First-principles data

Within r²SCAN+rVV10, the hydroxylated, reconstructed SrO-terminated (001) surface of tetragonal SrTiO3, with OH bridging two Sr and lattice OH, after adsorbing 5.0 HCl per nm² (1.21 nm² cell) (remark: a rebuilt layer, which a real surface needn't reach; from a provisional projection) is found to have an average ICOHP of the intact O–Sr back bonds before surface modification (lifted surface O bonded to 1 added H) of -1.12 eV and a mean ICOHP after surface treatment for the intact oxygen–strontium back bonds of a lifted surface O attached to 1 added H of -1.07 eV.